DFT results

With ωB97M-V//ωB97X-D3(BJ), we obtain for TeBr2⁺ → TeBr⁺ + Br (gas phase) (remark: not checked against measurements) a dissociation energy D_0 of 2.07 eV.
With ωB97M-V//ωB97X-D3(BJ), we obtain for the gas-phase dissociation SnMe(SiH3)⁻ → Sn(SiH3)⁻ + CH3 (remark: not checked against measurements) a dissociation energy D_0 of 2.13 eV.
Calculations on [Ir(OH)]⁺ → [OH]⁺ + Ir (gas phase) with ωB97M-V//ωB97X-D3(BJ) (remark: not checked against measurements) yield a dissociation energy D_0 of 7.63 eV.
Calculations on the gas-phase dissociation In(acac)⁻ → In + acac⁻ (acac: acetylacetonato) with ωB97M-V//ωB97X-D3(BJ) (remark: not checked against measurements; the ion is at best metastable) yield a dissociation energy D_0 of 1.12 eV.
Calculations on the gas-phase dissociation SnF2(NH2)⁻ → SnF2⁻ + NH2 with ωB97M-V//ωB97X-D3(BJ) (remark: not checked against measurements) yield a dissociation energy D_0 of 3.20 eV.
Calculations on AsH3 neutral loss (LaCl3(AsH3)⁻ → LaCl3⁻, gas phase) with ωB97M-V//ωB97X-D3(BJ) (remark: not checked against measurements) yield a dissociation energy D_0 of 0.21 eV.
Calculations on ZrFCl3⁻(g) → ZrFCl2(g) + Cl⁻(g) with ωB97M-V//ωB97X-D3(BJ) (remark: not checked against measurements) yield a dissociation energy D_0 of 2.78 eV.
Calculations on the gas-phase dissociation NMe3⁺ → CH2NMe2 + H⁺ (parent molecule: trimethylamine) with ωB97M-V//ωB97X-D3(BJ) (remark: not checked against measurements) yield a dissociation energy D_0 of 9.59 eV.